DFT results

PdPtGe (palladium platinum germanide) in I-4m2, (100)-oriented surface, 6.0 Å film | LDA (remark: doubtful: it includes the strain energy of another functional's geometry) | E$_{surf}$ 1.6 J/m2
intermetallic CoAg$_{2}$Cu$_{3}$ in P-3m1 | PBEsol | bulk elastic modulus 153 GPa
HfNb$_{4}$N$_{5}$ (hafnium niobium nitride) in I4/m, (100)-oriented surface, 7.0 Å film | r2SCAN | E$_{surf}$ 2.0 J/m2
Ni$_{2}$Si (nickel silicide) in Pmmn, (010)-oriented surface, 7.5 Å film | MGGAC | work function 5.1 eV [experiment: Ni2Si (Pnma): work function = 4.9 eV]
Sc5In3N8 in Pmmm, neutral In vacancy (site 3 of 3), 32-atom cell | r2SCAN (remark: doubtful: the moment doesn't fit the electron count, so bands are partly filled on this k-mesh) | net spin magnetic moment per cell 2.841 Bohr magnetons | largest single-site spin moment (m$_{max}$) 0.387 Bohr magnetons
Ba6AgN in R-3, neutral N vacancy, 32-atom cell | HSE06 | DOS within ~0.4 eV of E$_{F}$ 0.921 states/eV per atom
La$_{3}$Ni$_{2}$Ge$_{2}$ (lanthanum nickel germanide) in Immm, (100)-oriented surface, 6.4 Å film | r2SCAN | average nearest-neighbor distance 2.626 angstrom | geometric slab thickness excluding atomic radii 4.341 angstrom | separation of the closest pair of atoms 2.275 angstrom
HoOH in F-43m, (110) surface, 3.7 Å film | r2SCAN | E$_{surf}$ 1.0 J/m2
V9Mo in C2/m | TM | DOS within ~0.4 eV of E$_{F}$ 1.485 states/eV per atom
Mn12Cu11AuGa12 in P-62m | HSEsol | DOS within ~0.4 eV of E$_{F}$ 0.323 states/eV per atom | spin polarization ratio near the Fermi energy -51.66 % | largest single-site spin moment (m$_{max}$) 4.021 Bohr magnetons
InAl$_{2}$BP$_{4}$ in Amm2 | SevenNet-l3i5 (machine-learned potential) | bulk elastic modulus 67 GPa
Hf$_{4}$NbN$_{5}$ (hafnium niobium nitride) in I4/m, neutral N vacancy (next to 5 Hf and 1 Nb), 30-atom cell | r2SCAN+SOC | DOS within ~0.4 eV of E$_{F}$ 0.295 states/eV per atom